{"formula": "trigonal Zn4Mg4S7Se", "sg": "No. 156", "xc": "mBJ", "calculated band gap [eV]": 3.5}
{"formula": "monoclinic Al5CrTi6", "sg": "No. 10", "xc": "r2SCAN-L", "density of states within about 0.4 eV of the Fermi level [states/eV per atom]": 0.864}